Simulation summary

Compound  Symmetry  Theory  Mean nearest-neighbour (NN) distance of chromium for a coordination number of 5 [Å]
Cr5WOs2S8  P1  r2SCAN  2.326
CrW5Os2S8  P1, No. 1  r2SCAN  2.380